DFT results

## monoclinic VMoNi<sub>4</sub> (C2/m, No. 12)
r²SCAN results
V 3d PDOS at E<sub>F</sub> (states/eV/V atom): 0.82
Mo 4d PDOS at E<sub>F</sub> (states/eV/Mo atom): 0.74
Ni 3d PDOS at E<sub>F</sub> (states/eV/Ni atom): 0.55

## Ba2Sr2Pd (P4/mmm)
r²SCAN results
Ba 5d PDOS at E<sub>F</sub> (states/eV/Ba atom): 0.80
Sr 4d PDOS at E<sub>F</sub> (states/eV/Sr atom): 0.69
Pd 4d PDOS at E<sub>F</sub> (states/eV/Pd atom): 0.040

## tetragonal CrCuAl<sub>2</sub> (P4/mmm, No. 123)
r²SCAN results
Cr 3d PDOS at E<sub>F</sub> (states/eV/Cr atom): 1.06
Cu 3d PDOS at E<sub>F</sub> (states/eV/Cu atom): 0.12
Al 3p PDOS at E<sub>F</sub> (states/eV/Al atom): 0.21

## rhombohedral Sr<sub>2</sub>LaZn<sub>9</sub> (R-3m, No. 166)
r²SCAN results
Sr 4d PDOS at E<sub>F</sub> (states/eV/Sr atom): 0.81
La 5d PDOS at E<sub>F</sub> (states/eV/La atom): 1.02
La 4f PDOS at E<sub>F</sub> (states/eV/La atom): 0.15
Zn 3d PDOS at E<sub>F</sub> (states/eV/Zn atom): 0.009

## tetragonal ZrTaNb (I4mm, No. 107)
r²SCAN results
Zr 4d PDOS at E<sub>F</sub> (states/eV/Zr atom): 1.20
Ta 5d PDOS at E<sub>F</sub> (states/eV/Ta atom): 1.04
Nb 4d PDOS at E<sub>F</sub> (states/eV/Nb atom): 1.05

## cubic LaScAgZn (F-43m, No. 216)
r²SCAN results
La 5d PDOS at E<sub>F</sub> (states/eV/La atom): 1.03
La 4f PDOS at E<sub>F</sub> (states/eV/La atom): 0.12
Sc 3d PDOS at E<sub>F</sub> (states/eV/Sc atom): 1.03
Ag 4d PDOS at E<sub>F</sub> (states/eV/Ag atom): 0.084
Zn 3d PDOS at E<sub>F</sub> (states/eV/Zn atom): 0.011

## Ag2FeO4 (Fddd)
r2SCAN+U results
Ag 4d PDOS at E<sub>F</sub> (states/eV/Ag atom): 0.25
Fe 3d PDOS at E<sub>F</sub> (states/eV/Fe atom): 0.15
O 2p PDOS at E<sub>F</sub> (states/eV/O atom): 0.18

## orthorhombic La<sub>3</sub>PtZn<sub>3</sub> (Imm2, No. 44)
r²SCAN results
La 5d PDOS at E<sub>F</sub> (states/eV/La atom): 1.33
La 4f PDOS at E<sub>F</sub> (states/eV/La atom): 0.15
Pt 5d PDOS at E<sub>F</sub> (states/eV/Pt atom): 0.17
Zn 3d PDOS at E<sub>F</sub> (states/eV/Zn atom): 0.012